Calculated properties

r2SCAN+rVV10 run on one Pd atom on free-standing monolayer 1T-ZrS2 with two S vacancies, one in each face and as close as they can be, where it lands finished: Bader charge of Pd = -0.82 e, Hirshfeld moment of Pd = 0.00 μB, net spin moment = 0 μB, shortest Pd-Zr distance = 2.65 Å
r2SCAN run on TiSi₂ in #70, freestanding 0.62-nm-thick (010)-oriented thin film, with a the shortest axis and c the longest, 9 atomic layers, both faces Si-terminated and cut 0.72 Å above the next Ti layer, with 4.9 Cl atoms/nm² adsorbed in an ordered layer on the top face, 300 K, current along [10-1] (remark: not checked against measurements) finished: ballistic conductance per width (Fermi level shifted by -0.2 eV) = 3.12 G₀/nm, ballistic conductance per width (Fermi level shifted by -0.1 eV) = 2.77 G₀/nm, ballistic conductance per width (Fermi level shifted by +0.1 eV) = 2.70 G₀/nm, ballistic conductance per width (Fermi level shifted by +0.2 eV) = 3.36 G₀/nm
r2SCAN ΔSCF on r2SCAN+rVV10 geometries run on amorphous InGaZnO₄ with a surface OH density of 6.9 nm⁻², surface Ga atom (bonded to 3 O, and to O of the adsorbate; 1.2 Å below the adsorbate-free surface's top heavy atom) beside intact adsorbed AlMe2(OiPr), coverage 0.86 per nm² (remark: its lab check passed, but had no case like this; one small patch, and a learned potential made the glass; the surface is metastable, as it has a lower form; a bond of the surface opens) finished: core-level Ga 2p3/2 binding-energy shift (relative to the substrate's own line) = 0.62 eV, initial-state part of the Ga 2p3/2 shift (relative to the substrate's own line) = 0.25 eV, final-state (screening) part of the Ga 2p3/2 shift (relative to the substrate's own line) = 0.37 eV
r2SCAN+rVV10 run on dehydrated a-SiO₂ (1.4 free OH nm⁻², strained and exposed Si), reaction SiH3Cl → SiH3* + Cl*, 1.45 nm² cell (remark: one patch of a glass that a learned potential made; the slab has a lower form) finished: Bader charge of the reacting O atom at the transition state = -1.66 e, Bader charge of the reacting Cl atom at the transition state = -0.76 e